According to HSE06 (partly with r2SCAN force constants) + T-matrix, a Co(Si) center in 4H-SiC in P6₃mc (4H polytype, hexagonal (h) Si site, charge -2, 3 unpaired electrons) (remark: not checked against measurements; the defect's scattering is probably a little low; a weak resonance can come from the cell's size; leaves out scattering by the defect's spin or reorientation; from a small supercell, whose images affect the defect strongly) has a frequency of resonant phonon scattering of 5.8 THz.